First-principles data

Formula; Symmetry; System; Method; Remark; Result; observed
rock-salt BaSe(001) slab; -; 13.1 Å film; WC; -; ionization potential 4.29 eV; BaSe (cubic, Fm-3m): ionisation energy = 4.7 eV (298 K, photoelectric threshold)
Si2CGe; Pm; neutral C vacancy (next to 3 Ge and 1 Si), 32-atom cell; GGA-PBEsol; -; "average outward relaxation of the first-neighbor shell around the defect -0.207 angstrom; maximum atomic displacement in the host lattice 1.529 angstrom"; -
GeSiCSn(11-20) slab; R3m, No. 160; 3.7 Å film; optB86b-vdW; -; calculated band gap Eg 0.84 eV; -
Pb5SSe2Te2(11-20) slab; R3m, No. 160; 8.8 Å film; PBE0; -; calculated band gap Eg 2.14 eV; -
TiPtNiAl3; Amm2, No. 38; Mg_Ti center, 25% Mg; LAK; -; DOS within ~0.4 eV of EF 0.484 states/eV per atom; -
InGaAlSb3; Imm2, No. 44; -; GGA-PBEsol; -; "unit-cell edge length a 4.434 angstrom; lattice parameter b 4.442 angstrom; unit-cell parameter c 18.70 angstrom"; -
ZnSn3O4; I4mm, No. 107; 2D sheet, 3 layers; r²SCAN+D3(BJ); -; average electron effective mass 1.00 m0; -
rock-salt YBi; -; -; GGA-PBEsol; doubtful: it includes the strain energy of another functional's geometry; heat of formation -0.97 eV per atom; formation enthalpy = -44 kcal/mol (NaCl type)
Ga4AlAsP2Sb2; Cm, No. 8; -; PET-OMAD-S+D3(BJ) (machine-learned potential); -; B0 68 GPa; -
SiGe2N4; P21/m, No. 11; -; HSE06@PBE; -; calculated Eg^dir 4.465 eV; -
TiMn2Sn(100) slab; Ama2, No. 40; 8.8 Å film; GGA-PBEsol; doubtful; WF 4.31 eV; -
Li2HfMoO6; C2, No. 5; -; GGA-PBE; -; "unit-cell edge length a 5.099 angstrom; lattice parameter b 9.806 angstrom; unit-cell parameter c 5.127 angstrom; volumetric mass density 5.069 g/cm^3; mean NN distance 1.969 angstrom; average distance between Mo and its 6 nearest neighbours 1.939 angstrom"; -
Ge3Si3N8; P-6; Sb substituting for Si, 1 in 6; GGA-PBEsol; -; substitution energy E_sub 6.27 eV; -
Ge4S2SeTe; Pm, No. 6; I_Te center, 1 in 4; r²SCAN+rVV10; -; "unit-cell edge length a 4.598 angstrom; lattice parameter b 3.766 angstrom; unit-cell parameter c 10.86 angstrom; mean distance between the dopant and its 3 nearest neighbours 2.996 angstrom; relative change in mean atomic volume -0.735 %"; -
shcherbinaite (V2O5); -; (010) facet, 5.8 Å film; PW91; -; ionization potential 6.43 eV; -
tetragonal AgInS2; -; Zn_Ag center, 1 in 8; MACE-MPA-0 (machine-learned potential); -; substitution energy E_sub -0.66 eV; -
wurtzite GaN; P63mc; Fe substituting for Ga, 1 in 24; r²SCAN; -; "unit-cell edge length a 3.185 angstrom; unit-cell parameter c 5.185 angstrom; mean distance between the dopant and its 4 nearest neighbours 1.967 angstrom; relative change in mean atomic volume 0.166 %"; -
3R-GaSe; -; 2D sheet, 2 layers; PBE+D3(BJ); -; cleavage energy 0.31 J/m²; -
Co2Ni2Si7Ge; Fmm2, No. 42; In_Si center (site 1 of 5), 1 in 14; LDA; doubtful: it includes the strain energy of another functional's geometry; substitution energy E_sub 1.56 eV; -
epsilon-Ag3Sn; Pmmn; (100) surface, 4.9 Å film; PBE+D3; doubtful: it includes the strain energy of another functional's geometry; surface energy 1.02 J/m²; -
TaNbW2; P2/m, No. 10; Zr_Ta center, 25% Zr; AM05; -; DOS within ~0.4 eV of EF 0.766 states/eV per atom; -
rock-salt ZrN(110) slab; -; 4.9 Å film; SevenNet-0 (machine-learned potential); -; surface energy 2.31 J/m²; -
SiGe(010) slab; Imm2, No. 44; 5.9 Å film, hydrogen-capped; GGA-PBEsol; -; CBM depth below vacuum 3.25 eV; -
RuCuAl4; P4/nmm, No. 129; -; PET-OMat-S (machine-learned potential); -; heat of formation -0.25 eV per atom; -
LiAg2Ge(110) slab; Fm-3m, No. 225; 4.5 Å film; GGA-PBEsol; -; calculated band gap Eg 0.00 eV; -
HfNiGeSi; P21/m; -; r²SCAN; -; DOS within ~0.2 eV of EF 0.406 states/eV per atom; -
MgO; Fm-3m; (110) surface, 6.0 Å film; GGA-PBE; -; ionization potential 4.43 eV; MgO (Fm-3m): ionisation energy = 9.1 eV (UPS)
YGa2AlN4; Cmm2; -; MACE-MPA-0+D3(BJ) (machine-learned potential); -; volume per atom 12.5 Å³ per atom; -
Sn2GeSiO8; C2/m, No. 12; -; MACE-MPA-0 (machine-learned potential); -; volume per atom 10.6 Å³ per atom; -
hexagonal ReB2; P63/mmc, No. 194; Mo_Re center, 12.5% Mo; LDA; -; DOS within ~0.4 eV of EF 0.235 states/eV per atom; -
NbSTe; R3m, No. 160; -; PET-OMat-S (machine-learned potential); doubtful: it includes the strain energy of another functional's geometry; heat of formation -0.71 eV per atom; -
tetragonal ZrO2(100) slab; -; 5.4 Å film; PBE0@PBE; -; CBM depth below vacuum 1.13 eV; ZrO2 (phase not stated): electron affinity = 2.4 eV